the reaction Rh(cyclo[CCHCHCHCH])(CO)2* → Rh(CO)2* + cyclo[CCHCHCHCH]* on Si-terminated MnP-type RhSi(011) (axes b < a < c) was studied in rev-vdW-DF2 (remark: this method puts whole depositions too far uphill), where its reaction energy E_rxn, non-interacting separate adsorbates equals -0.25 eV.
Within r²SCAN on r²SCAN+rVV10 geometries, intact adsorbed SiH3 on bare Ru(0001) surface (coverage 0.99 per nm²) (remark: at best metastable, as a reacted form is lower) is found to have an adsorbate-modified work function of 4.95 eV.
Within r²SCAN+rVV10, the polar Pca2₁ phase of ZrO₂ with 12.5 cat.% Nb and N on 6.25% of anion sites (stress-free, one quasi-random Zr28Nb4O60N4 cell) is found to have a density of 6.086 g cm⁻³ and an effective polar phonon frequency of 305 cm-1.
Within ωB97M-V//ωB97X-D3(BJ), H atom loss from gas-phase IrH₂Cl₂⁻ to give IrHCl₂⁻ (remark: not checked against measurements) is found to have a D(0 K) of 2.72 eV.
Within transition-state theory on rev-vdW-DF2//r²SCAN+rVV10, the reaction Mo(NMe2)4 → Mo(NMe2)3* + NMe2* (Mo(NMe2)4 = tetrakis(dimethylamido)molybdenum) at a full inhibitor layer of (dimethylamino)trimethylsilane (bound by SiMe3(NMe2) → SiC5H14N* + ½ H2; 2.0 per nm²) on bare Mo(110) (1.54 nm² cell, gas at 10 Pa) (remark: not checked against measurements; a structure isn't fully relaxed; from a constrained structure, not a true saddle; the final products' energy is unknown; the inhibitors move aside, over an unknown barrier; the top may be a constrained point on the way into the layer; with estimated vibrations) is found to have a log10(net TOF / s⁻¹) at 150 °C, without competing reactions of -39.3, a log10(net TOF / s⁻¹) at 250 °C, without competing reactions of -32.7 and a log10(net TOF / s⁻¹) at 350 °C, without competing reactions of -28.2.
Within DFT-HSE06, In on Si's site next to In on Si's site in diamond cubic Si (Fd-3m) (charge -1, spin 1/2, about D3d symmetry, nucleus: Si with 4 Si at 2.34 to 2.37 Å, 3.71 Å from the atom with the most spin, mean of 6 alike) (remark: the isotropic part lacks core polarization) is found to have a ²⁹Si A-tensor principal component of least magnitude of -15.2 MHz, an intermediate-magnitude principal value of the ²⁹Si hyperfine tensor of -15.9 MHz and a silicon-29 hyperfine interaction along the principal axis of strongest coupling of -24.4 MHz.
Within rev-vdW-DF2, the band of the symmetric C-H stretch of CH3 bonded to Si (3 modes per cell) at the reacting site after the step Ge-H* + SiMe3(NMe2) → Ge-SiMe3* + HNMe2 on H-passivated Ge(100)-2×1 surface made up of H–Ge–Ge–H dimers (1.3 nm² cell) (remark: the product may have lower forms) is found to have an intensity-weighted mean harmonic frequency of 2928 cm-1.
Within B3LYP-D4/C-PCM with no outer waters, [AgCl₂]⁻ dissolved in water (linear, singlet) is found to have a harmonic wavenumber of the highest-frequency mode of 305 cm-1.
Within r²SCAN+rVV10, a C atom (bonded to 3 H and Al; 0.3 Å below the adsorbate-free surface's top heavy atom) of intact adsorbed AlMe2(OiPr) on amorphous HfO₂ surface at a coverage of 6.7 OH per nm² (coverage 0.84 per nm²) (remark: one small patch, and a learned potential made the glass) is found to have a minimum C–H bond length of 1.09 Å, a C-H bond length (max) of 1.10 Å and a r(C-Al) of 1.96 Å.
Within DD-PBE0 on HSE06 geometries, the F-C pair (F_O–C_Si) in alpha-quartz silicon dioxide (charge 0, spin 1/2, about C1 symmetry, nucleus: Si with 4 O at 1.61 to 1.64 Å, 2.66 Å from the atom with the most spin) (remark: the isotropic part lacks core polarization) is found to have a ²⁹Si Fermi contact term of -5.34 MHz and a b(²⁹Si) (A∥ = a + 2b) of -1.50 MHz.
the gas-phase dissociative electron attachment e⁻ + GeH2(OMe)2 → GeH(OMe)2⁻ + H was studied in PBE0-D3(BJ)//ωB97X-D3(BJ) (remark: not checked against measurements), where its 0 K thermochemical limit for the reaction equals 1.33 eV.
A C atom (bonded to H and 2 C, and to Al of the surface) of intact adsorbed benzene on bare α-Al2O3(0001) (coverage 0.73 per nm²) was studied in PBEsol ΔSCF on r²SCAN+rVV10 geometries, where its C 1s XPS peak position on a binding-energy scale zeroed at the adsorbate-free surface's vacuum level and calibrated with one measured line equals 290.62 eV.